DFT results

hydroxylated monoclinic ZrO2(-111), with 4.5 bridging OH per nm², O atom (in C9H17N2O3Zr; bonded to 2 O) of the adsorbed product of the step O-Zr(C5H5)(NMe2)2* + O3 → O-Zr(C5H5)(NMe2)(NMeCH2-OOOH)* (earlier: ZrCp(NMe2)3 binds at O-H and loses NMe2 as HNMe2), coverage 0.75 per nm² by r2SCAN+rVV10 (remark: the product may have lower forms) → shortest bond length O-O 1.40 Å, longest bond length O-O 1.49 Å, height above the adsorbate-free surface's top heavy atom 1.6 Å